Compound; Symmetry; System; Theory; Remark; Change in the work of rigid separation from the pure host value, per antimony atom [eV]; Maximum traction under rigid separation [GPa]; Relative change in cohesive strength (peak traction) vs. the pure crystal [%]
Rh; Fm-3m, No. 225; cleavage through a sheet of Sb on Rh sites in the (111) plane, 4.0 Sb per nm² or 1 per 4 primitive cells of the plane, neutral cell, cut between atomic planes 2.19 Å apart; r²SCAN; not checked against measurements; -1.39; 28.1; -18.6